Computed values

Crystal, Symmetry, System, Functional, Result
InNi₂La(101) surface, Pmma, "top layer half a layer of Ni, then In", r2SCAN meta-GGA, work function φ 4.18 eV
MgS, R3m, "interstitial H, in the growth that favours it most", r2SCAN with HSE06 band edges, formation energy at the VBM for charge state +1 -0.20 eV; formation energy at the VBM for charge state 0 2.83 eV; formation energy at the VBM for charge state -1 4.69 eV